{"compound": "gaseous CoH(cod)", "system": "name: (1,5-cyclooctadiene)hydridocobalt", "method": "G0W0@ωB97X-D3(BJ)//ωB97X-D3(BJ)", "remark": "not checked against measurements; a ground state's spin is unsure", "electron binding energy of occupied level 13, numbered downward from the highest with degenerate levels taken together [eV]": 10.8, "electron binding energy of occupied level 14, numbered downward from the highest with degenerate levels taken together [eV]": 11.9, "electron binding energy of occupied level 15, numbered downward from the highest with degenerate levels taken together [eV]": 11.9, "electron binding energy of occupied level 16, numbered downward from the highest with degenerate levels taken together [eV]": 11.9, "electron binding energy of occupied level 17, numbered downward from the highest with degenerate levels taken together [eV]": 12.5, "electron binding energy of occupied level 18, numbered downward from the highest with degenerate levels taken together [eV]": 12.5}
{"compound": "amorphous In-Ga oxide (In:Ga = 2:1)", "system": "O atom (bonded to 4 In at 2.10 to 2.25 Å), defect-free, quenched sample 6", "method": "r²SCAN with semicore states", "remark": "such values missed their lab check; a learned potential made the glass", "¹⁷O C_Q [MHz]": 1.89}
{"compound": "gaseous SnFCl3", "system": "name: trichlorofluorotin", "method": "G0W0@ωB97X-D3(BJ)//ωB97X-D3(BJ)", "remark": "not checked against measurements", "electron binding energy of occupied level 2, numbered downward from the highest with degenerate levels taken together [eV]": 13.0, "electron binding energy of occupied level 3, numbered downward from the highest with degenerate levels taken together [eV]": 13.2, "electron binding energy of occupied level 4, numbered downward from the highest with degenerate levels taken together [eV]": 14.2, "electron binding energy of occupied level 5, numbered downward from the highest with degenerate levels taken together [eV]": 15.5, "electron binding energy of occupied level 6, numbered downward from the highest with degenerate levels taken together [eV]": 18.2, "electron binding energy of occupied level 7, numbered downward from the highest with degenerate levels taken together [eV]": 25.8}
{"compound": "the reaction SiH2I2* → SiHI2* + H* on Ni/Si-terminated NiSi(111) precovered with 7.8 Ni per nm²", "system": "1.16 nm² cell", "method": "harmonic transition-state theory on optB88-vdW//rev-vdW-DF2", "remark": "the same calculation in rev-vdW-DF2 missed its lab check on clean surfaces' barriers; the surface itself rearranges; an adsorbate has partly split; an adsorbed state may be short-lived; it may split as it lands; the path may rise further; only an estimate, as no saddle converged; further bonds break past the saddle", "decadic logarithm of the forward rate coefficient in s⁻¹ at 200 °C": 10.5, "decadic logarithm of the forward rate coefficient in s⁻¹ at 300 °C": 10.9, "decadic logarithm of the forward rate coefficient in s⁻¹ at 400 °C": 11.3}
{"compound": "cubic BAs", "space_group": "F-43m, No. 216", "system": "H_i, charge 0, C3v symmetry, local vibrational mode: the highest of 4, mainly a stretch of B-H", "method": "r2SCAN", "remark": "rough, as the stretch pulls hard on its neighbours", "ω_harm [1/cm]": 2355, "harmonic wavenumber for a supercell of 64 lattice sites with single-k-point sampling [1/cm]": 2334, "wavenumber ν̃ in the harmonic approximation for ²H on the defect's H site [1/cm]": 1706, "harmonic frequency with ¹⁰B replacing one ¹¹B atom 1.21 Å from the defect's H [1/cm]": 2360}
{"compound": "hydroxylated monoclinic HfO2(-111), with 2.3 terminal OH, 2.3 bridging OH and 2.3 H2O per nm²", "system": "surface Hf atom (bonded to 6 O, and to C of the adsorbate; 2.0 Å below the adsorbate-free surface's top heavy atom) beside intact adsorbed hexafluoroacetylacetone (enol), coverage 0.76 per nm²", "method": "r²SCAN ΔSCF on r²SCAN+rVV10 geometries", "remark": "its lab check passed, but had no case like this; at best metastable, as a reacted form is lower; a bond of the surface opens; less sure for a transition metal in a compound", "binding energy offset of the hafnium 4f7/2 photoemission peak from the substrate's own peak [eV]": 0.09, "ΔBE_initial(Hf 4f7/2) vs. substrate peak [eV]": 0.13, "final-state (screening) contribution to the Hf 4f7/2 binding energy shift from the substrate line [eV]": -0.04}
{"compound": "hydroxylated m-ZrO2(-111) at a bridging OH coverage of 4.5 nm⁻²", "system": "N atom (bonded to 2 C and Zr, and to Zr of the surface; one of 2 alike) of intact adsorbed Zr(NMe2)4, surface concentration Γ = 0.75 nm⁻²", "method": "r²SCAN ΔSCF on r²SCAN+rVV10 geometries", "remark": "its lab check passed, but had no case like this; a bond of the surface opens", "E_B(N 1s) (adsorbate-free surface E_vac = 0, calibrated to one experimental line) [eV]": 402.39}
{"compound": "a-GeS2", "system": "reaction S-S + HBr → S-Br + H-S of one molecule with one S-S bond, at one 2.06 Å bond picked for a low product, with the attacked S bonded to 1 S and 1 Ge, and the leaving S to 1 S and 1 Ge at an angle of 114° to the bond", "method": "PBE0-D3(BJ) on r²SCAN+rVV10 geometries", "remark": "not checked against measurements; a learned potential made the glass", "insertion energy of the intact molecule from the gas phase to a site beside the bond in the empty glass [eV]": -0.53}
{"compound": "In-Ga-Zn oxide (amorphous, 2:1:2 metal atomic ratio)", "system": "Zn atom (bonded to 4 O; 3.70 Å from the defect) at an O vacancy holding two H (charge 0; as two H on metals; the missing O was bonded to 1 In, 1 Ga and 1 Zn; nearest metals Ga at 1.7 Å, Zn at 2.1 Å, In at 2.2 Å, Zn at 3.4 Å and Ga at 3.5 Å)", "method": "LAK on r²SCAN geometries", "remark": "such values missed their lab check; a learned potential made the glass", "zinc-67 quadrupolar coupling C_Q [MHz]": 20.5}
{"compound": "Si40O40N18C10H14 model of amorphous SiOCN with 11 at.% hydrogen", "system": "reaction Si-N + HBr → Si-Br + H-N of one molecule with one Si-N bond, one typical site, r(Si–N) = 1.73 Å, CN of attacked Si = 3 O + 1 N, CN of leaving N = 3 Si, θ(Si–N–Si) = 115°, 122° from the reacting bond", "method": "PBE0-D3(BJ) on r²SCAN+rVV10 geometries", "remark": "not checked against measurements; the glass is a bond-switching model", "insertion energy of the intact molecule from the gas phase to a site beside the bond in the empty glass [eV]": -0.51}
{"compound": "F-43m AlAs with [C_As] = 1.4×10²¹ cm⁻³ (6.25% of As sites)", "system": "periodically doped with neutral impurities, r2SCAN cell parameters from before doping", "method": "r2SCAN", "remark": "not checked against measurements", "mean linear strain ε_lin if the fixed-cell constraint were released [%]": -1.280, "lattice strain Δa/a_0 normalised by the number of dopant atoms per unit volume [Å³]": -9.37, "theoretical lattice-strain contribution to the doping-induced band gap change [eV]": -0.058}
{"compound": "short-circuited Mo(110)/ZrO2(001)/Mo(110) capacitor with a polar Pca2_1 film", "system": "8 cation planes thick, bcc Mo strained to fit the film, abrupt single-domain model, polarization counted from cubic fluorite, with 1/2 N added for each outermost cation at its top interface", "method": "r²SCAN+rVV10", "remark": "not checked against measurements", "Φ_Bn(P↑) − Φ_Bn(P↓), averaged over both interfaces [eV]": -0.38, "net energy change on reversing the polarization from down to up [J m-2]": 0.04, "top-electrode voltage at which both polarization states are equally stable (to first order) [V]": -0.04}
{"compound": "a-InGaO (In:Ga = 1:1)", "system": "O atom (bonded to 2 In and 1 Ga; 3.72 Å from the defect) at interstitial H (charge -1; as a hydroxyl; nearest metals Ga at 2.3 Å, Ga at 2.6 Å, In at 2.6 Å, In at 2.9 Å and Ga at 3.1 Å)", "method": "r2SCAN", "remark": "such values missed their lab check; a learned potential made the glass; metals trap two of the electrons, and in HSE06 such forms are almost never as stable as charge +1; includes a lasting rearrangement of the glass", "¹⁷O C_Q [MHz]": 4.48, "EFG tensor asymmetry": 0.28}
{"compound": "saddle point for the gas-phase InCl3 + SiF4 → InCl2F + SiClF3 ligand-exchange reaction", "system": "on the S = 0 spin surface", "method": "ωB97X-D3(BJ)", "abs(ν_imag) [1/cm]": 63, "Hirshfeld partial charge summed over the first reactant's atoms [e]": 0.18}
{"compound": "Pd substituting for one Ru atom at a depth of 0.7 Å in Ru(10-10)", "method": "rev-vdW-DF2", "height of Pd relative to the top atomic plane of the clean surface [angstrom]": -0.56, "deviation of the palladium atom from the regular lattice position [angstrom]": 0.13, "shortest d(Pd–Ru) [angstrom]": 2.66, "net Bader charge of Pd [e]": -0.29, "maximum relaxation distance of any host atom [angstrom]": 0.07}
{"compound": "substitutionally Ti-doped Zn2SnO4 (P4122) (6.25% of Zn sites, 1.5×10²¹ cm⁻³)", "system": "periodic dopant array (neutral), site among 6 O, lattice not relaxed for doping (undoped r2SCAN), site symmetry 2", "method": "r2SCAN", "remark": "not checked against measurements", "interatomic distance from Ti averaged over its first nearest neighbors (1NN) [angstrom]": 2.063, "shortest bond length around Ti [angstrom]": 2.022, "longest Ti nearest-neighbor bond length [angstrom]": 2.142, "displacement Δr of Ti relative to the host lattice site [angstrom]": 0.03, "total spin moment per impurity [μ_B]": 0.98, "mean undoped-host bond length at the substitution site [angstrom]": 2.123}
{"compound": "Si2N2O", "space_group": "Cmc21, No. 36", "system": "Al_Si-F_O, charge -1, spin 1/2, about C1 symmetry, nucleus: Si with 3 N at 1.75 to 1.78 Å and 1 F at 1.93 Å, with the most spin", "method": "PBEsol on HSE06 geometries", "remark": "this charge is never the stable one; the isotropic part lacks core polarization", "Si-29 contact hyperfine constant [MHz]": -640, "anisotropic part b of the silicon-29 hyperfine interaction (where A∥ = a + 2b) [MHz]": -37.2}
{"compound": "Ge(100)-(2×1):H with H–Ge–Ge–H dimers", "system": "reacted O2 (inserted into a surface Ge-Ge bond), surface concentration Γ = 0.78 nm⁻²", "method": "r²SCAN on r²SCAN+rVV10 geometries", "remark": "other products may be lower", "vacuum-level shift upon adsorption (vs. the adsorbate-free surface) [eV]": 0.25}
{"compound": "4H-SiC", "space_group": "P63mc, No. 186", "system": "S_C-C_i, at a hexagonal (h) C lattice site, total spin moment 1 μB in the +1 charge state and 0 μB in the 0 charge state, a metastable rather than ground state in the 0 charge state", "method": "HSE06 + one-dimensional multiphonon theory", "remark": "other routes probably dominate; depends on where the coupling is taken; such values missed their lab check badly, and real capture can be far faster", "electron trapping cross-section at 300 K, direct multiphonon mechanism, trap charge +1 before capture [cm²]": 6e-19, "electron trapping cross-section at 150 K, direct multiphonon mechanism, trap charge +1 before capture [cm²]": 7.2e-19, "electron trapping cross-section at 450 K, direct multiphonon mechanism, trap charge +1 before capture [cm²]": 7.7e-19, "electron capture coefficient C_n at 300 K by direct multiphonon capture, initial charge state +1 [cm³/s]": 1.2e-11, "activation energy of the electron capture cross-section near 300 K, charge state +1 [eV]": 0.01}
{"compound": "wurtzite ZnO doped with 25% Ca on the cation sites", "system": "(0001) film, equibiaxial strain +1%, one SQS realization, cell contents Zn36Ca12O48", "method": "r²SCAN+rVV10", "average internal cell parameter u, in units of c": 0.4016}
{"compound": "(0001) surface of β-Si3N4 bearing 6.0 NH2 and 6.0 NH per square nanometer", "system": "band of the Si-N stretch of NH2 bonded to Si (mixed with the motion of the slab's own bonds; the lower in wavenumber of 2 such; one mode per cell) at the reacting site after the step N-H* + Hf(NEtMe)4 → N-Hf(NEtMe)3* + HNEtMe, 1.5 nm² surface cell", "method": "r²SCAN+rVV10", "remark": "such values missed their lab check in r2SCAN+rVV10; the product may have lower forms; less sure, as it couples to atoms that were held", "harmonic vibrational wavenumber ν̃ [1/cm]": 812, "harmonic frequency of the deuterated isotopologue (D replacing H) [1/cm]": 778}
{"compound": "amorphous In-Zn oxide (In:Zn = 1:5)", "system": "O atom (bonded to 1 In and 4 Zn; 3.24 Å from the defect) at interstitial H (charge +1; as a hydroxyl; nearest metals Zn at 2.3 Å, Zn at 2.4 Å, In at 2.5 Å, In at 2.7 Å and Zn at 2.9 Å)", "method": "r2SCAN", "remark": "not checked against measurements; a learned potential made the glass; without the cell's charged background, about 0.2 eV higher per unit of positive charge; with the core hole its sign may differ", "O 1s BE shift (initial state only) vs. mean O BE of the defect-free film [eV]": 0.10, "initial-state chemical shift of the O 1s XPS binding energy from the same atom's defect-free value [eV]": 0.09}
{"compound": "a-GaZnO (Ga:Zn = 5:1)", "system": "O atom (bonded to 3 Ga; 2.96 Å from the defect) at an O vacancy holding two H (charge 0; as two H on metals; the missing O was bonded to 3 Ga; nearest metals Ga at 1.7 Å, Ga at 1.9 Å, Ga at 2.0 Å, Ga at 3.2 Å and Zn at 3.2 Å)", "method": "r2SCAN", "remark": "such values missed their lab check; a learned potential made the glass; includes a lasting rearrangement of the glass", "¹⁷O C_Q [MHz]": 5.64, "EFG tensor asymmetry": 0.38}
{"compound": "O vacancy in the interfacial region between Al2O3 and the Ga-terminated GaAs(001) substrate", "system": "0.1 Å into the amorphous Al2O3 from interface 2, the lower cation-terminated (001) face of GaAs against Al2O3, at a site bonded to 1 Al + 2 Ga, Fermi level at the VBM of GaAs, against O2 molecules", "method": "HSE06", "remark": "one site in one model; not checked against measurements", "formation energy of the defect with charge q = +1 [eV]": 4.41, "formation energy of the defect with charge q = 0 [eV]": 4.16, "formation energy of the defect with charge q = -1 [eV]": 5.70, "formation energy of the defect with charge q = -2 [eV]": 7.31}
{"compound": "Nb", "space_group": "Im-3m", "system": "Ga on Nb's site at the 1/2⟨111⟩ screw dislocation, Burgers vector 1/2⟨111⟩, line along ⟨111⟩, one defect per 8.5 Å of line", "method": "PBEsol", "Ga nearest-neighbour distance in bulk [angstrom]": 2.82, "net charge on the gallium atom from Löwdin population analysis, in the bulk [e]": -0.81}
{"compound": "clean Al(111) + 3.6 O/nm²", "system": "recoil ejection of AlO from the surface, AlO kicked as a unit along the outward surface normal, shared ligands included, bound by 6 Al-Al, 1 Al-O and 2 O-Al bonds, Al 0.61 Å below the topmost atom, 0.83 nm² supercell, T = 0 K, one 12.33 eV recoil trajectory", "method": "r²SCAN molecular dynamics", "net spin moment inside the atomic spheres of the AlO at 175.65 fs [μ_B]": 0.40}
{"compound": "Ti2AlC", "space_group": "P63/mmc", "system": "interstitial W", "method": "optB86b-vdW on r²SCAN geometries", "remark": "not checked against measurements; a lower, disordered structure isn't counted; it pushes an atom of Ti off its site", "solution energy of W relative to bulk W [eV]": 2.57}
{"compound": "(Sc, P)-codoped t-Hf0.5Zr0.5O2 (P42/nmc) with dopants on 6.25% and 6.25% of cation sites, respectively", "system": "fully relaxed, single Hf14Zr14Sc2P2O64 SQS", "method": "r²SCAN+rVV10", "remark": "the tetragonal cell is distorted, and is tetragonal only on average", "effective coordination number of phosphorus": 4.0, "mean bond length of phosphorus atoms [angstrom]": 1.560, "effective coordination number of oxygen": 3.0, "mean bond length of oxygen atoms [angstrom]": 2.056}
{"compound": "defect-free N site near the interface of Si4O5N2 on the Si(001) substrate", "system": "0.6 Å into the Si from interface 1, total charge +1, reaction: H in a bond of the channel → H on the interface's N", "method": "r2SCAN", "remark": "one path at one site in one model; the products have a lower arrangement; not checked against measurements", "reverse energy barrier [eV]": 1.10, "energy of the final state relative to the initial state [eV]": 0.27}
{"compound": "short-circuited W(110)/ZrO2(001)/W(110) capacitor with a polar Pca2_1 film", "system": "8 cation planes thick, bcc W strained to fit the film, abrupt single-domain model, polarization counted from cubic fluorite, with 1/2 O added for each outermost cation at its top interface, polarized toward the top interface", "method": "r²SCAN+rVV10", "remark": "the same calculation in HSE06 missed its lab check", "n-type Schottky barrier with polarisation pointing away from the interface [eV]": 1.53, "electron barrier Φ_e at the interface with positive bound polarization charge [eV]": 1.26, "hole SBH at the interface on the tail side of the polarization vector [eV]": 2.89, "hole SBH at the interface on the head side of the polarization vector [eV]": 3.17}
{"compound": "reaction in which H2PO4⁻ cleaves the B–O bond of the borosilicate glass model fragment B(OH)F-OSi(OH)3 in an aqueous medium", "system": "associative pathway, 3 additional explicit waters, etchant concentration 1 mol/L", "method": "ωB97M-V/C-PCM//B3LYP-D4", "remark": "this method missed its lab check", "Δ‡G at 25 °C (greatest increase from the reactants or any preceding local minimum) [kJ/mol]": 44.9, "log10 k (Eyring, per bond, k in s⁻¹, 25 °C, 1 M etchant)": 4.9}
{"compound": "MoOCl4 adsorbed on Mo(321) already carrying 7.2 Cl adatoms per square nanometre", "system": "supercell area of 1.11 nm²", "method": "r²SCAN+rVV10//rev-vdW-DF2", "remark": "the same calculation in rev-vdW-DF2 missed its lab check on clean surfaces; an adsorbed state may be short-lived; it may split as it lands", "adsorption energy, with more negative values meaning stronger binding [eV]": -3.41, "shift in adsorption energy vs. the clean surface (positive if weaker) [eV]": 4.19}